{"compound": "diamond(100)-(2×1), with one H on each dimer atom, after replacing 7.9 H per nm² by Cl", "system": "1.01 nm² supercell", "method": "r2SCAN+rVV10", "remark": "this method missed its lab check on level shifts", "highest occupied state of the slab's upper half relative to the vacuum level [eV]": -6.58, "LUMO level of the upper half of the slab relative to vacuum [eV]": -1.58}